[Boltzmann equation in r²SCAN+rVV10, with Zn's mass set to 112.4] ordered ZnTe0.25S0.75 (R3m), temperature: 300, grain: 20, mass of: Zn, mass: 112.4: mean lattice thermal conductivity in grains of 20 nm at 300 K by the Boltzmann equation in r2SCAN, with one element's mass changed = 2.43 W/(m K)